DFT results

According to hybrid DFT (HSE06), Ba1 Ca4 Te5 (C2/m) (-4.5% (001) biaxial strain, out-of-plane dimension fixed) has a calculated smallest direct gap of 2.540 eV.
According to WC, Co1 Cu1 Ga1 Sc1 (F4̄3m) (in the unit cell of ScIrCoGa) has a density of states within about 0.2 eV of the Fermi level of 0.763 states/eV per atom, a mean Fermi velocity of 3.707 10⁵ m/s and a largest spin moment on one atom of 0.000 μB.
At the M11-L level, Cd5 S3 Te2 (I4̄m2) (ε_[001] = -0.75%, uniaxial) shows a calculated band gap of 1.19 eV. In experiments on CdS0.6Te0.4 (alloy), the optical gap is 1.54 eV (film, direct allowed transition, Tauc plot).
At the DFT-PBEsol level, Ba2 Cd1 Ge4 Mg3 (C222) shows a density of states within about 0.4 eV of the Fermi level of 0.352 states/eV per atom, a shear modulus (Hill average) of 32.42 GPa, a Young's modulus (Hill average) of 79.69 GPa, a highest zone-centre vibration of the computed cell of 264.1 cm⁻¹, an energy of mixing from BaMg2Ge2 and BaCd2Ge2 in the I4/mmm structure of -8.672 meV/atom and a Poisson's ratio (Hill average) of 0.229.
According to HISS, Mo1 Si6 W2 (Fmmm) has a density of states within about 0.2 eV of the Fermi level of 0.047 states/eV per atom.
At the DFT (r2SCAN) level, Br3 Cs1 Pb1 (Cmcm) shows a lowest optical phonon at the zone centre (negative if imaginary) of 24.20 cm⁻¹, a mean electronic relative permittivity of 3.778 and a long-wavelength refractive index (mean over directions) of 1.944.
According to DFT (r2SCAN), Mn1 Pt8 (I4/mmm) ([100], [001] shear strain component = +4.5%) has a mean distance to the nearest neighbour of 2.713 Å, a shortest distance from Pt to its first shell of neighbours of 2.705 Å and a longest distance from Pt to its first shell of neighbours of 2.877 Å.
According to r2SCAN+rVV10, Ba2Au4AlGaGe2 (C222) has a formation energy of -0.56 eV per atom.
According to r2SCAN+rVV10, Cd1 Mg1 O7 Zn5 (Cm) has a formation energy of -1.75 eV per atom.
According to DFT-PBEsol, Al1 Ga1 In2 P4 (Pm) (ε_[010] = -1%, uniaxial) has a calculated band gap of 0.92 eV. Measurements on unstrained Al0.25Ga0.25In0.5P (alloy, F-43m) find a band gap of 2.25 eV (disordered alloy, at direct-indirect crossover composition).
At the DFT (LDA) level, La1 Mg1 Pd1 Si2 (I4̄m2) shows a density of states within about 0.2 eV of the Fermi level of 0.247 states/eV per atom.
At the hybrid DFT (HSE06) level, Au1 Ga1 Sn1 (F4̄3m) shows a density of states within about 0.2 eV of the Fermi level of 0.291 states/eV per atom and a mean Fermi velocity of 12.41 10⁵ m/s.
At the DFT-PBEsol level, As5 Ga4 In2 Sb1 (P3m1) shows a volume of 25.4 Å³ per atom.
At the DFT-PBEsol level, Pt2 Sc3 Sn3 (P6̄2m) shows an elastic constant C33 of 123.5 GPa, an elastic constant C44 of 64.11 GPa, a Poisson's ratio (Hill average) of 0.295, a longitudinal speed of sound in a polycrystal of 4.329 km/s, a transverse speed of sound in a polycrystal of 2.335 km/s and an elastic Debye temperature of 286.4 K.
At the HISS level, In4 Pb3 Sn1 (C222) shows a density of states within about 0.4 eV of the Fermi level of 0.425 states/eV per atom and an energy of mixing from InSn and InPb in the I41/amd structure of 2.300 meV/atom.
At the DFT-PBEsol level, Ag1 Pt1 Ti4 (P4/mmm) shows a density of states within about 0.2 eV of the Fermi level of 0.589 states/eV per atom.
According to hybrid DFT (HSE06), Mg1 Se3 Zn2 (Pmn2₁) (in the unit cell of MgZn₂S₃) has a calculated band gap of 3.40 eV.
At the HISS+SOC level, Cs2 F4 Sr1 (I4/mmm) (+1% (001) biaxial strain, out-of-plane dimension fixed) (remark: without LO-TO splitting) shows a highest zone-center phonon frequency of 340 cm⁻¹.
According to rVV10, Hf2 S1 Se2 Te1 (P3m1) (ε_[112̄0] = +0.75%, uniaxial) has a lowest optical phonon at the zone centre (negative if imaginary) of 20.67 cm⁻¹.
At the hybrid DFT (HSE06) level, Co1 Mg1 (Pm3̄m) shows a net magnetic moment of 0.94 μB per atom.
According to DFT-PBEsol, Ge1 Mn2 (P6₃/mmc) ((0001) plane strained biaxially by -1%) has a volume of 11.9 Å³ per atom.
At the rVV10 level, TiTaNb2 (F-43m) shows a calculated band gap of 0.00 eV.
At the hybrid DFT (HSE06) level, C1 O8 Si3 (C2) shows a calculated band gap of 7.78 eV.
At the hybrid DFT (HSE06) level, Cu1 Sc1 Te2 (I4̄2d) shows a volume of 30.8 Å³ per atom.